| formula | case | functional | remark | Zn 1s binding energy shift in the initial-state approximation, relative to the Zn mean in the pristine film [eV] | initial-state Zn 1s core-level shift (CLS) from the same atom's binding energy in the pristine structure [eV] |
|---|---|---|---|---|---|
| amorphous oxide with a metal composition of In:Ga:Zn = 1:3:2 | Zn atom (bonded to 4 O; 3.79 Å from the defect) at an O vacancy (charge 0; the missing O was bonded to 3 In and 1 Ga; nearest metals Ga at 1.7 Å, In at 2.2 Å, In at 2.5 Å, In at 2.6 Å and Zn at 3.1 Å) | r²SCAN | not checked against measurements; a learned potential made the glass; with the core hole its sign may differ | 0.10 | 0.06 |
| amorphous GaZnO_x (Ga/Zn = 2/1) | Zn atom (bonded to 4 O; 2.09 Å from the defect) at an O vacancy holding one H (charge +1; as H on metal; the missing O was bonded to 2 Ga and 2 Zn; nearest metals Ga at 1.8 Å, Zn at 2.1 Å, Ga at 2.4 Å, Zn at 2.6 Å and Ga at 3.4 Å) | r²SCAN | not checked against measurements; a learned potential made the glass; without the cell's charged background, about 0.2 eV higher per unit of positive charge; with the core hole its sign may differ | 0.53 | 0.16 |
| amorphous InZnO_x (In/Zn = 1/3) | Zn atom (bonded to 4 O; to 3 O without the defect; 3.89 Å from the defect) at interstitial H (charge -1; as a hydroxyl; nearest metals Zn at 2.4 Å, In at 2.5 Å, Zn at 2.6 Å, In at 2.6 Å and Zn at 2.8 Å) | r²SCAN | not checked against measurements; a learned potential made the glass; metals trap two of the electrons, and in HSE06 such forms are almost never as stable as charge +1; includes a lasting rearrangement of the glass; without the cell's charged background, about 0.2 eV higher per unit of positive charge; with the core hole its sign may differ | 0.22 | -0.33 |
| amorphous oxide with a metal composition of In:Ga:Zn = 2:1:1 | Zn atom (bonded to 4 O; 3.43 Å from the defect) at interstitial H (charge -1; as H on metal; nearest metals In at 1.8 Å, Ga at 2.4 Å, In at 2.6 Å, In at 3.2 Å and Zn at 3.4 Å) | r²SCAN | not checked against measurements; a learned potential made the glass; usually not the lowest form at this charge; includes a lasting rearrangement of the glass; without the cell's charged background, about 0.2 eV higher per unit of positive charge; with the core hole its sign may differ | 0.17 | 0.12 |
| amorphous oxide with a metal composition of In:Ga:Zn = 2:1:2 | Zn atom (bonded to 4 O; 3.66 Å from the defect) at an O vacancy (charge 0; the missing O was bonded to 2 In and 2 Zn; nearest metals Zn at 1.6 Å, Zn at 1.7 Å, In at 1.9 Å, In at 2.6 Å and Ga at 3.4 Å) | r²SCAN | not checked against measurements; a learned potential made the glass; with the core hole its sign may differ | 0.29 | -0.05 |
| a-InGaZnO$_4$ cooled at a rate of 270 × 10¹² K/s | Zn atom (bonded to 4 O; 3.84 Å from the defect) at interstitial H (charge -1; as H on metal; nearest metals Zn at 1.7 Å, In at 2.0 Å, Zn at 2.1 Å, Ga at 2.7 Å and Ga at 3.4 Å) | r²SCAN | not checked against measurements; a learned potential made the glass; usually not the lowest form at this charge; without the cell's charged background, about 0.2 eV higher per unit of positive charge; with the core hole its sign may differ | 0.06 | -0.03 |
| amorphous oxide with a metal composition of In:Ga:Zn = 4:1:1 | Zn atom (bonded to 4 O; 2.96 Å from the defect) at an O vacancy holding one H (charge +1; as H on metal; the missing O was bonded to 3 In and 1 Zn; nearest metals In at 2.0 Å, In at 2.2 Å, Zn at 2.3 Å, In at 2.4 Å and Zn at 3.2 Å) | r²SCAN | not checked against measurements; a learned potential made the glass; without the cell's charged background, about 0.2 eV higher per unit of positive charge; with the core hole its sign may differ | 0.01 | 0.07 |
| amorphous GaZnO_x (Ga/Zn = 1/2) | Zn atom (bonded to 4 O; 3.08 Å from the defect) at an O vacancy holding two H (charge 0; as two H on metals; the missing O was bonded to 1 Ga and 3 Zn; nearest metals Zn at 1.6 Å, Ga at 1.9 Å, Zn at 1.9 Å, Zn at 3.0 Å and Zn at 3.2 Å) | r²SCAN | not checked against measurements; a learned potential made the glass; with the core hole its sign may differ | 0.02 | 0.16 |